{"formula": "bare Cu(111) surface", "case": "band of the skeletal bend at C bonded to Mo and O (mixed with the skeletal bend at Mo bonded to five C and four Cu; the 2nd highest in wavenumber of 3 such; 4 modes per cell) at the reacting site after the step Mo(CO)6 → Mo(CO)5* + CO*, 0.9 nm² per periodic cell", "xc": "r2SCAN+rVV10", "remark": "such values missed their lab check in r2SCAN+rVV10; the product may have lower forms", "harmonic vibrational frequency (intensity-weighted average) [1/cm]": 476}
{"formula": "monoclinic HfO2", "sg": "P21/c", "case": "Ca on Hf's site next to S on O's site, charge +4, at a 3-fold site of O, C1 symmetry, local vibrational mode: the 2nd highest of 3", "xc": "HSE06 at r2SCAN's lattice", "remark": "its lab check passed, but had no case like this; the structure may be metastable in r2SCAN", "wave number within the harmonic approximation [1/cm]": 936}